Relaxed structures from a DFT study of N on O's site near the interface of amorphous Al2O3 on amorphous In3GaZn2O8

They can include metastable forms and reference structures, such as a clean host or a free molecule. Learned potentials proposed many of the starting structures, and made any amorphous part.

A periodic cell (Al104Ga20In60NO315Zn40, charge -1), relaxed in HSE06:
540
Lattice="11 11 0 -11 11 0 0 0 26.1985" pbc="T T T"
O -3.465 9.468 0.248
O 7.541 9.463 0.239
O 0.325 10.07 0.205
O 0.325 21.05 0.2
In -2.749 3.521 0.387
In -2.755 14.523 0.387
O -5.463 7.183 0.62
O 5.531 7.191 0.615
In 2.586 3.746 0.665
In 2.58 14.752 0.652
Zn -4.078 11.229 0.798
Zn 6.919 11.221 0.79
Zn -7.397 11.332 0.773
Zn 3.584 11.341 0.756
O -1.757 5.166 1.032
Ga -5.256 5.299 1.048
O -1.756 16.162 1.028
Ga -5.255 16.308 1.045
In 3.459 7.467 1.09
O 1.304 7.715 1.132
In -1.622 9.091 1.084
O -5.005 14.19 1.135
O 5.985 14.195 1.133
In 3.466 18.46 1.097
O 1.311 18.704 1.132
In -1.616 20.078 1.072
O 3.874 5.22 1.417
In 0.1 6.009 1.417
O 3.87 16.219 1.416
In 0.104 17.001 1.407
Zn 0.06 2.397 1.615
Zn 0.056 13.406 1.607
O -1.814 2.253 1.704
O -7.727 9.665 1.749
O 3.267 9.676 1.742
O -1.817 13.257 1.708
Zn -9.666 9.703 1.948
O -7.693 13.024 1.926
O 3.297 13.029 1.915
Zn 1.33 9.713 1.951
O 1.057 3.953 2.275
O 1.052 14.97 2.261
O -1.538 7.486 2.405
O -5.135 11.129 2.434
O 5.868 11.117 2.424
O -1.519 18.477 2.396
O -2.136 10.492 2.591
O 8.872 10.48 2.581
O -10.128 11.778 2.575
O 0.868 11.793 2.579
Zn -2.53 5.717 2.733
O -4.46 16.669 2.75
Zn -2.518 16.712 2.736
O -4.47 5.664 2.757
In -5.63 13.129 2.777
In 5.367 13.114 2.765
O 3.903 7.264 3.141
O -7.085 7.258 3.151
Zn 4.135 5.174 3.424
Zn 4.144 16.159 3.424
Zn -2.119 2.694 3.539
Ga -0.664 11.079 3.512
Ga 10.336 11.066 3.513
Ga -8.645 12.521 3.483
Ga 2.358 12.531 3.483
Zn -2.118 13.694 3.546
O 0.571 6.485 3.6
In -6.739 9.426 3.588
O 0.258 9.432 3.639
In 4.261 9.43 3.577
O 0.588 17.486 3.606
O 0.268 20.425 3.643
O 7.169 12.944 3.949
O -1.555 4.479 4.025
O -3.834 12.952 3.961
O -1.545 15.477 4.031
Ga -0.795 7.721 4.114
Ga -0.778 18.719 4.109
O -4.859 8.924 4.197
O 6.139 8.922 4.193
In -3.735 10.693 4.169
In 7.266 10.688 4.156
O -6.253 14.507 4.184
O 4.75 14.488 4.168
In 0.656 4.417 4.31
Zn 2.313 7.088 4.294
O -7.48 11.321 4.301
O 3.533 11.334 4.288
In 0.665 15.421 4.306
Zn 2.329 18.08 4.308
O -0.956 1.465 4.615
In -4.559 6.898 4.596
In 6.455 6.896 4.585
O -0.969 12.46 4.628
O 2.671 5.253 4.832
O 2.689 16.245 4.838
O 1.78 2.562 4.892
O 1.776 13.566 4.894
O -2.454 7.13 5.002
O -2.441 18.136 4.988
O -8.052 8.676 5.247
O 2.937 8.687 5.226
Zn 1.182 9.478 5.401
Zn 1.196 20.474 5.402
O -2.181 10.16 5.62
O 8.831 10.162 5.593
In -4.684 13.875 5.63
In 6.309 13.872 5.615
O -4.138 4.984 5.683
O -4.115 15.987 5.68
O -0.158 8.081 5.887
O -0.149 19.083 5.894
O -4.647 11.481 6.005
Zn 4.336 11.494 6.048
O 6.356 11.485 5.995
In -2.034 4.958 6.061
Zn -6.665 11.488 6.054
In -2.016 15.94 6.076
In 3.122 3.876 6.228
O 5.16 6.908 6.239
O 0.117 4.847 6.279
O -5.824 6.928 6.276
In 3.098 14.881 6.259
O 0.138 15.854 6.279
Zn 1.171 1.582 6.539
In -1.834 12.033 6.514
In 9.163 12.037 6.49
Zn 1.162 12.591 6.55
O -6.483 13.376 6.61
O 4.512 13.385 6.609
O -2.889 2.931 6.752
O -2.893 13.93 6.769
In -2.102 19.387 6.83
In -2.108 8.392 6.856
O -9.844 10.644 6.888
O 1.142 10.652 6.885
Zn 0.375 6.562 7.067
In -7.103 8.236 7.139
In 3.895 8.225 7.108
Zn 0.381 17.564 7.077
Zn -5.136 5.455 7.32
Zn -5.126 16.463 7.306
O -0.399 2.044 7.49
O -0.41 13.095 7.474
O -1.654 6.39 7.639
O -6.671 10.265 7.606
O 4.336 10.25 7.583
O -1.642 17.39 7.641
O 2.131 2.817 7.763
O 2.127 13.806 7.788
O 1.794 7.742 7.855
O 7.185 8.707 7.942
O 1.787 18.744 7.885
O -3.814 8.729 7.989
In -4.541 10.746 8.014
In 6.458 10.729 7.997
O 4.178 4.698 8.065
O 4.166 15.701 8.081
Ga 0.94 9.452 8.235
Ga 0.93 20.453 8.241
O -2.618 11.545 8.434
O 8.375 11.535 8.402
In -6.986 13.516 8.703
In 4.015 13.497 8.706
O -0.805 9.085 8.77
O -0.817 20.114 8.801
O -4.181 4.796 8.921
O -5.028 12.708 8.933
O 5.967 12.69 8.933
In -3.209 13.773 8.879
In 7.782 13.759 8.855
O -4.174 15.827 8.917
In 0.371 2.992 9.123
O -6.612 8.001 9.23
O 4.402 7.972 9.191
In 0.345 13.983 9.152
Zn -2.373 5.574 9.253
Zn -2.346 16.576 9.268
O -1.564 3.822 9.719
O -1.573 14.825 9.744
Zn 2.243 7.49 9.814
In 6.57 8.095 9.841
O -9.171 9.622 9.85
O 1.854 9.592 9.838
In 3.997 10.031 9.847
Zn 2.229 18.488 9.845
In -4.446 8.138 9.892
In -7.034 10.065 9.859
O 3.337 11.98 9.946
In 4.798 5.213 10.03
O -7.699 12.024 9.962
In 4.77 16.211 10.048
O 6.108 10.121 10.155
O -4.925 10.171 10.177
In -1.731 11.106 10.247
In 9.266 11.085 10.206
O -0.102 1.281 10.325
Ga -0.87 8.041 10.339
O -0.05 12.216 10.266
O 1.798 3.767 10.407
O -2.516 7.178 10.409
O 1.754 14.79 10.429
O -2.511 18.18 10.422
Ga -0.874 19.056 10.369
O 0.498 6.893 10.635
Zn -9.444 11.435 10.668
Zn 1.604 11.413 10.665
O -6.402 14.26 10.701
O 4.569 14.251 10.707
O 0.487 17.905 10.674
Zn -5.057 12.608 10.928
Zn 5.935 12.622 10.927
O -3.031 12.682 10.925
O 7.966 12.674 10.89
O 3.186 6.316 11.043
O -5.019 6.49 11.136
O 5.987 6.496 11.133
O 3.167 17.309 11.065
O -1.182 9.498 11.517
O -1.165 20.524 11.536
Ga -8.018 13.833 11.586
Ga 2.945 13.871 11.594
In -1.798 2.968 11.894
In 1.401 5.332 11.862
In 1.33 16.325 11.921
O -7.299 9.524 12.02
O 3.734 9.512 12.012
In -1.883 13.956 12.057
Zn -3.162 6.407 12.159
Zn -3.167 17.416 12.197
In -6.54 7.467 12.291
In 4.469 7.455 12.299
O -8.896 12.367 12.301
O 2.127 12.37 12.295
O -0.166 3.993 12.44
O -0.194 14.939 12.525
O -3.054 4.546 12.626
O -4.793 8.545 12.701
O -5.701 12.227 12.69
O 5.379 12.187 12.698
O -3.069 15.583 12.727
O 6.203 8.501 12.767
Zn -5.528 10.331 12.819
Zn 5.528 10.298 12.836
O 2.93 4.16 12.859
O 2.891 15.181 12.868
O -0.97 1.412 13.307
Ga -1.094 8.976 13.31
O -0.941 12.34 13.299
Ga -1.092 19.991 13.33
O -2.326 7.591 13.507
O -2.313 18.619 13.511
Ga 0.85 1.459 13.6
Ga 0.873 12.466 13.603
O 0.609 8.389 13.737
In -8.558 9.421 13.672
In 2.463 9.43 13.652
O 0.599 19.381 13.78
O 0.861 5.685 13.998
O 3.388 7.51 14.012
O 0.8 16.67 14.038
O 3.413 18.531 14.015
Al -0.054 4.226 14.164
Ga -5.093 13.043 14.197
Ga 5.92 13.02 14.213
O 5.68 14.862 14.25
Al -3.488 4.209 14.301
O -3.273 13.329 14.314
Al -0.106 15.19 14.279
Zn 3.893 4.48 14.397
O -5.275 14.876 14.382
Al -3.382 15.197 14.444
Zn 3.841 15.429 14.424
O 1.376 10.956 14.542
O 7.724 13.412 14.46
In -3.895 8.511 14.589
In 7.111 8.461 14.639
O -9.64 10.969 14.557
O 0.941 2.898 14.741
O -4.689 10.438 14.682
O 6.37 10.435 14.702
O -1.591 9.938 14.826
O 0.968 13.863 14.778
Al 0.736 7.097 14.95
O 9.434 9.96 14.852
Al 0.685 18.079 14.996
O -1.558 4.495 15.055
In -1.816 12.107 15.224
In 9.157 12.088 15.222
N -1.605 15.307 15.324
O -3.728 5.695 15.367
O -3.735 16.776 15.434
O -7.949 9.385 15.735
O 3.059 9.374 15.723
O 4.041 5.781 15.931
O -0.807 7.262 15.858
Al -7.377 7.633 15.86
Al 3.626 7.635 15.865
O -5.739 12.579 15.934
O 5.277 12.566 15.937
O 4.052 16.782 15.918
O -0.836 18.276 15.931
Al -2.039 5.977 15.958
O -5.381 7.685 15.954
O 5.584 7.708 15.986
Al -2.038 16.943 16.077
O 1.905 6.879 16.218
Al 1.828 10.53 16.248
O 1.912 17.879 16.213
O 3.01 3.537 16.294
Al -1.244 8.97 16.301
Al -9.183 10.541 16.265
Al -4.853 11.068 16.292
Al 6.166 11.056 16.31
O 3.06 14.531 16.272
Al -1.258 19.99 16.341
Al -5.237 5.865 16.407
Al 5.752 5.883 16.444
Al 1.226 2.662 16.502
Al 1.24 13.63 16.548
O -2.93 8.477 16.621
O -0.612 2.085 16.688
Al 2.38 5.203 16.711
O 8.046 8.54 16.659
Al 2.392 16.192 16.699
O -3.172 11.418 16.773
O 7.837 11.429 16.805
O -0.572 12.998 16.764
O 0.289 9.725 16.917
O 2.114 12.136 16.859
O -8.956 12.159 16.883
O 0.281 20.752 16.941
O 0.646 4.33 17.046
Al -6.45 13.883 16.953
Al 4.569 13.868 16.956
O 0.716 15.336 17.022
Al -1.285 14.624 17.183
O 5.748 15.191 17.228
O -5.294 15.214 17.278
Al -1.219 3.604 17.394
O -5.506 9.859 17.4
O 5.485 9.873 17.429
O -2.107 5.186 17.544
Al -4.471 8.289 17.489
Al 6.515 8.3 17.527
O -2.137 16.239 17.729
O -2.997 13.916 17.785
O 8.048 13.915 17.84
O -7.165 7.769 17.863
O 3.823 7.769 17.884
O -4.384 6.423 17.972
O -4.431 17.458 18.011
Al -3.732 4.485 18.119
O -8.415 10.29 18.221
O 2.577 10.27 18.23
Al -3.764 15.469 18.159
Al -6.929 9.421 18.333
Al -3.096 12.266 18.319
Al 4.068 9.419 18.356
Al 7.916 12.261 18.354
O -6.802 13.049 18.449
O 2.528 5.327 18.465
O 4.221 13.047 18.454
O 2.552 16.321 18.452
Al 0.817 9.641 18.656
Al 2.557 12.147 18.692
Al -8.459 12.162 18.708
O 1.445 13.585 18.747
Al 0.825 20.655 18.672
O 1.425 2.6 18.82
Al 2.678 17.983 18.941
Al 2.68 6.986 18.965
Al 1.06 15.393 19.008
Al 1.085 4.398 19.087
O -0.785 14.532 19.081
O -0.799 3.525 19.19
O 1.301 8.028 19.17
O -4.204 8.568 19.245
O -4.541 11.649 19.155
O 6.473 11.65 19.184
O 1.315 19.044 19.165
O 6.795 8.585 19.281
O -0.871 9.123 19.258
O -1.7 11.923 19.349
O -0.865 20.134 19.264
O 9.325 11.922 19.374
Al -0.135 12.89 19.441
O 0.046 16.809 19.421
Al -0.116 1.882 19.545
O 0.022 5.788 19.458
O 0.752 11.228 19.528
O -10.225 11.236 19.568
Al -3.808 6.842 19.696
Al -3.815 17.846 19.718
Al -1.581 16.079 19.823
O -3.517 4.783 19.876
Al -0.361 7.476 19.91
O -3.568 15.777 19.904
Al -0.363 18.477 19.897
Al -1.583 5.075 19.956
O -2.097 6.844 20.038
Al -5.937 12.588 19.963
Al 5.068 12.588 19.97
O -2.099 17.85 20.027
O -6.494 9.405 20.13
O 4.503 9.409 20.151
Al -1.542 10.398 20.238
Al -4.646 10.039 20.268
Al 6.357 10.046 20.299
Al 9.463 10.389 20.262
O -7.667 11.93 20.401
O 3.336 11.925 20.392
O 3.407 17.82 20.539
O 3.403 6.822 20.564
O 1.812 4.352 20.916
O -5.092 6.436 20.876
O 5.905 6.45 20.911
O 1.809 15.339 20.873
O -3.052 10.242 21.044
O -5.129 13.876 20.981
O 5.891 13.888 20.97
O 7.954 10.258 21.074
O 0.421 12.938 21.211
O 0.428 1.929 21.287
Al -6.206 7.812 21.284
Al 4.797 7.824 21.302
Al -4.885 15.682 21.325
Al 6.11 15.686 21.325
Al 0.917 11.231 21.418
O -5.452 11.409 21.373
O 5.548 11.425 21.392
O 2.048 9.871 21.545
Al -7.222 10.534 21.466
Al 3.762 10.533 21.473
Al -10.062 11.215 21.461
O -1.186 4.665 21.635
O 0.122 7.468 21.625
O -8.932 9.859 21.556
O -1.201 15.676 21.551
Al 2.907 16.522 21.613
O 0.119 18.477 21.609
Al 2.915 5.538 21.659
O -0.618 10.441 21.718
O 10.395 10.432 21.736
O -4.871 8.835 21.959
O 6.127 8.858 21.981
Al 1.33 14.127 22.048
Al 1.349 3.131 22.096
O 4.325 4.611 22.234
O 4.329 15.615 22.208
Al -4.516 12.72 22.299
Al 6.481 12.738 22.298
Al 1.666 8.194 22.387
Al 1.672 19.171 22.377
Al 0.08 5.79 22.52
Al 0.06 16.779 22.452
O -7.41 8.272 22.585
O 3.584 8.306 22.589
Al -3.477 9.616 22.631
Al 7.53 9.617 22.654
O -2.857 13.325 22.678
O 8.14 13.325 22.699
O -3.847 4.882 22.837
O 1.848 6.342 22.811
O -3.85 15.876 22.838
O 1.836 17.315 22.771
Al -2.187 15.153 22.938
Al -2.201 4.133 22.988
O -8.272 13.433 23.023
O 2.718 13.454 23
O 0.61 4.076 23.341
O -7.043 10.94 23.282
O 3.946 10.954 23.282
O 0.57 15.056 23.296
Al -0.587 10.031 23.41
O -10.013 11.426 23.442
O 0.972 11.456 23.415
Al -0.577 21.008 23.425
O -2.061 8.932 23.451
O -4.007 11.108 23.546
Al -6.886 14.414 23.52
Al 4.105 14.43 23.508
O -2.056 19.921 23.46
O 7.009 11.115 23.573
O -5.444 13.401 23.692
O 5.551 13.414 23.685
O -1.244 16.903 23.703
O -1.228 5.922 23.751
O 0.704 8.842 23.857
Al -8.378 11.867 23.88
Al 2.605 11.89 23.857
O 0.713 19.814 23.854
O -6.035 6.444 24.114
O 4.968 6.469 24.105
Al -4.485 5.78 24.243
Al -6.9 7.912 24.211
Al 4.095 7.931 24.213
Al 8.5 12.497 24.249
Al -2.468 12.553 24.245
Al -4.49 16.778 24.236
Al -5.614 10.813 24.329
Al 5.377 10.826 24.327
Al -1.799 7.415 24.398
Al -1.796 18.39 24.387
O -1.676 3.381 24.607
O -1.203 11.341 24.552
O 9.799 11.325 24.559
O -1.686 14.382 24.585
O -3.49 7.141 24.831
O -5.662 9.112 24.81
O 5.337 9.126 24.812
O -3.488 18.135 24.828
Al 0.055 14.828 24.941
Al 0.061 3.825 24.971
O 2.77 8.063 25.348
Al 0.499 11.599 25.34
O -7.013 14.386 25.306
O 3.982 14.397 25.295
O 2.778 19.044 25.349
Al 0.507 0.587 25.35
O 2.318 11.617 25.533
O -4.417 4.64 25.594
Al 0.968 8.424 25.617
O -8.672 11.6 25.554
O -3.56 12.8 25.636
O 7.434 12.798 25.645
Al -5.336 13.577 25.59
Al 5.658 13.588 25.587
O -4.426 15.647 25.596
Al 0.977 19.399 25.612
O -0.789 7.795 25.784
Al -4.501 8.224 25.815
Al 6.499 8.223 25.806
O -5.829 11.758 25.823
O 5.161 11.77 25.82
O 0.416 13.313 25.844
O -0.781 18.765 25.773
O 0.429 2.303 25.853
O 1.007 4.915 25.987
O 1.004 15.916 25.959
